Simulation summary

Calculations on a 5-layer stack of WS2 in AbA CaC BcB CaC AcA stacking (stacking sequence read from the bottom up, capital letters denote anions) with DFT-LDA (remark: not checked against measurements; the LDA lacks long-range dispersion) yield an interlayer binding energy Eb per interface of 12.24 meV/Å².
With r²SCAN+rVV10, we obtain for AbA BaB AbA BaB AbA-stacked 5-layer WSe2 (stacking sequence read from the bottom up, capital letters denote anions) (remark: not checked against measurements) an interlayer binding energy Eb per interface of 22.53 meV/Å², an out-of-plane potential difference (top minus bottom, in vacuum) of 0.0 mV and an out-of-plane 2D polarization (positive upward) of 0.000 pC/m.